{"compound": "molybdenum chromium oxide (MoCrO6)", "space_group": "No. 38", "system": "+1.2% biaxial strain in the (001) plane", "method": "PBEsol", "orientationally averaged effective hole mass (harmonic average) [m_e]": 1.503, "ΔE vs. the undeformed cell [meV/atom]": 2.019, "mean in-plane stress σ∥ (positive = tensile) [GPa]": 2.203}
{"compound": "Mg4AlNbO8", "space_group": "I-4", "method": "r2SCAN", "remark": "doubtful", "orientationally averaged effective hole mass (harmonic average) [m_e]": 3.073}
{"compound": "indium gallium aluminum phosphide (InGaAlP3)", "space_group": "No. 156", "method": "PBEsol+D3(BJ)", "orientationally averaged effective hole mass (harmonic average) [m_e]": 0.225}
{"compound": "barium zirconium hafnium oxide (Ba2ZrHfO6)", "space_group": "No. 225", "method": "MS2", "remark": "doubtful", "orientationally averaged effective hole mass (harmonic average) [m_e]": 1.238}
{"compound": "BaO6SrTiZr", "space_group": "No. 47", "system": "at 4 GPa", "method": "PBE", "orientationally averaged effective hole mass (harmonic average) [m_e]": 1.266}
{"compound": "Cd3PbSe2Te2", "space_group": "No. 6", "method": "PBE", "remark": "doubtful", "orientationally averaged effective hole mass (harmonic average) [m_e]": 1.416}
{"compound": "calcite-type nitrate of soda", "system": "-1.5% biaxial strain in the (11-20) plane", "method": "LDA", "remark": "doubtful", "orientationally averaged effective hole mass (harmonic average) [m_e]": 6.499}
{"compound": "silver monobromide", "space_group": "No. 216", "system": "+0.5% biaxial strain in the (001) plane", "method": "GFN1-xTB (tight binding)", "orientationally averaged effective hole mass (harmonic average) [m_e]": 1.142, "ΔE vs. the undeformed cell [meV/atom]": 0.087, "mean in-plane stress σ∥ (positive = tensile) [GPa]": 0.083, "experiment": "unstrained AgBr (Fm-3m): hole mass = 1.71 m_e (single crystal, polaron mass; one of two values from band anisotropy, cyclotron resonance)"}
{"compound": "ordered Sn0.5Si4.5C", "space_group": "No. 143", "system": "-2% biaxial strain in the (0001) plane", "method": "PBE", "orientationally averaged effective hole mass (harmonic average) [m_e]": 0.379, "ΔE vs. the undeformed cell [meV/atom]": 12.26, "mean in-plane stress σ∥ (positive = tensile) [GPa]": -5.716}
{"compound": "cesium bismuth tantalum chloride (Cs4BiTaCl12)", "space_group": "No. 166", "system": "-0.5% biaxial strain in the (0001) plane", "method": "r2SCAN+D3(BJ)-ATM", "orientationally averaged effective hole mass (harmonic average) [m_e]": 2.609, "ΔE vs. the undeformed cell [meV/atom]": 0.119, "mean in-plane stress σ∥ (positive = tensile) [GPa]": -0.121}
{"compound": "strontium barium titanium oxide (SrBaTi2O6)", "space_group": "No. 123", "system": "on the lattice of SrBaHf2O6", "method": "PBE", "remark": "doubtful", "orientationally averaged effective hole mass (harmonic average) [m_e]": 1.303}
{"compound": "Sn3SiC4", "space_group": "P-43m", "system": "-0.8% biaxial strain in the (001) plane", "method": "LAK", "orientationally averaged effective hole mass (harmonic average) [m_e]": 0.500, "ΔE vs. the undeformed cell [meV/atom]": 1.674, "mean in-plane stress σ∥ (positive = tensile) [GPa]": -2.256}
{"compound": "SnGeN2", "space_group": "Ima2", "method": "r2SCAN", "orientationally averaged effective hole mass (harmonic average) [m_e]": 0.521}
{"compound": "Ge3N8SiSn2", "space_group": "No. 6", "system": "+2% uniaxial strain along [100]", "method": "PBEsol+D3(BJ)", "remark": "doubtful", "orientationally averaged effective hole mass (harmonic average) [m_e]": 3.759}
{"compound": "lead hafnium titanium oxide (Pb2HfTiO6)", "space_group": "No. 160", "system": "+1% biaxial strain in the (11-20) plane", "method": "GLLB-SC", "orientationally averaged effective hole mass (harmonic average) [m_e]": 0.729}
{"compound": "Bi4GeSe8Sn", "system": "2D slab", "method": "LDA", "orientationally averaged effective hole mass (harmonic average) [m_e]": 0.459}
{"compound": "Ga2AlBN4", "space_group": "P3m1", "method": "optB88-vdW", "orientationally averaged effective hole mass (harmonic average) [m_e]": 0.856}
{"compound": "scandium indium aluminum nitride (Sc2InAl2N5)", "space_group": "No. 15", "method": "r2SCAN", "remark": "doubtful", "orientationally averaged effective hole mass (harmonic average) [m_e]": 0.549}
{"compound": "scandium aluminum nitride (Sc5AlN6)", "space_group": "No. 12", "method": "mBJ", "orientationally averaged effective hole mass (harmonic average) [m_e]": 0.447}
{"compound": "ordered Sc0.5Ga0.5N", "space_group": "No. 156", "system": "+3.6% shear strain between [11-20] and [0001]", "method": "PBE", "orientationally averaged effective hole mass (harmonic average) [m_e]": 0.962}
{"compound": "Cs2PbCdCl6", "space_group": "P4/mmm", "system": "-0.5% biaxial strain in the (001) plane", "method": "WC", "orientationally averaged effective hole mass (harmonic average) [m_e]": 0.230}
{"compound": "Al3As2Sb", "space_group": "No. 8", "method": "PBEsol", "orientationally averaged effective hole mass (harmonic average) [m_e]": 0.216}
{"compound": "silver orthothioarsenite", "space_group": "No. 161", "system": "-2.4% biaxial strain in the (0001) plane", "method": "TPSS", "orientationally averaged effective hole mass (harmonic average) [m_e]": 0.559}
{"compound": "Ge4P2BrCl", "system": "sheet, +6% uniaxial strain in its plane, at right angles to a shortest lattice vector, other dimensions held", "method": "LDA", "remark": "doubtful", "orientationally averaged effective hole mass (harmonic average) [m_e]": 0.410}
{"compound": "As5B2Ga2In", "space_group": "No. 119", "method": "PBEsol", "remark": "doubtful: the gap is so narrow that the bands may be inverted", "orientationally averaged effective hole mass (harmonic average) [m_e]": 0.089}
{"compound": "manganese thiophosphate", "space_group": "No. 12", "system": "+1.5% uniaxial strain along [010]", "method": "rev-vdW-DF2", "remark": "doubtful", "orientationally averaged effective hole mass (harmonic average) [m_e]": 1.077}
{"compound": "ordered Sn0.25Si0.75S2", "space_group": "No. 5", "system": "+1.8% shear strain between [010] and [001]", "method": "r2SCAN", "remark": "doubtful", "orientationally averaged effective hole mass (harmonic average) [m_e]": 1.604}
{"compound": "ordered K0.5Na0.5Cl", "space_group": "No. 164", "system": "+0.75% biaxial strain in the (0001) plane", "method": "PBEsol", "orientationally averaged effective hole mass (harmonic average) [m_e]": 1.506}
{"compound": "germanium(II) fluoride", "space_group": "No. 19", "system": "+4.5% uniaxial strain along [001], other dimensions held", "method": "rev-vdW-DF2", "orientationally averaged effective hole mass (harmonic average) [m_e]": 2.268, "ΔE vs. the undeformed cell [meV/atom]": 1.481, "longitudinal stress in uniaxial tension (+) or compression (−) [GPa]": 1.207}
{"compound": "Tl2CO3", "space_group": "C2/m", "method": "r2SCAN", "orientationally averaged effective hole mass (harmonic average) [m_e]": 2.355}
{"compound": "Cd2S3SeZn2", "space_group": "No. 6", "method": "PBE", "orientationally averaged effective hole mass (harmonic average) [m_e]": 0.336, "polycrystalline shear modulus in the Voigt-Reuss-Hill approximation [GPa]": 21.21, "E_Hill [GPa]": 56.50}
{"compound": "hafnium tin sulfide (HfSn3S8)", "space_group": "No. 166", "system": "+1.5% biaxial strain in the (0001) plane", "method": "r2SCAN", "remark": "doubtful", "orientationally averaged effective hole mass (harmonic average) [m_e]": 0.981}